Formula, Space group, Case, Functional, Remark, Result, lab value
ordered CuAl0.5Ga0.5O2, Imm2, +1% biaxial strain in the (001) plane, r²SCAN+D4, -, effective mass of electrons 0.56 m0, -
In3ScN4, P3m1, on the lattice of In3AlN4, LDA, -, m_h* (harmonic average over directions) 0.631 m0, -
ordered W0.5Mo0.5Te2, -, "2D sheet, +0.8% biaxial strain in its plane", HSE06, -, calculated band gap 1.46 eV, -
ZrSiCSn, Pmn21, on the lattice of GeSiCSn, r2SCAN, -, N(E) within ~0.2 eV of E_F 0.405 states/eV per atom, -
sodium silver niobium oxide NaAgNb2O6, R3, at 2 GPa, PBE, -, calculated band gap 1.99 eV, -
cubic BaTiO3, -, -, PBE+U, -, calculated band gap 2.09 eV, "band gap 3.41 eV (thermal gap from high-temperature equilibrium conductivity (above 600 C), conductivity minimum vs PO2)"
Cu2PbGeS4, I-4, +2.4% biaxial strain in the (001) plane, r2SCAN, doubtful, effective mass of electrons 0.39 m0, -
PbSi3CGe3, Pmm2, -, GFN1-xTB (tight binding), doubtful: the gap is so narrow that the bands may be crossed or inverted, calculated smallest direct gap 0.276 eV, -
B2 AlRu, Pm-3m, -, r2SCAN, -, N(E) within ~0.2 eV of E_F 0.760 states/eV per atom; average v_F 5.824 10⁵ m/s, -
RuNiGe2, Pmc21, -, r2SCAN, -, N(E) within ~0.2 eV of E_F 0.243 states/eV per atom, -
TlGaSeTe, Fmmm, -, PET-OMAD-S (machine-learned potential), -, G_H 12.34 GPa; Young's modulus (Voigt–Reuss–Hill average) 32.11 GPa, -
α-Ga2O3, -, +1.6% biaxial strain in the (0001) plane, LDA, -, calculated band gap 2.40 eV, "unstrained Ga2O3 (α, corundum, R-3c): band gap 5.1 eV"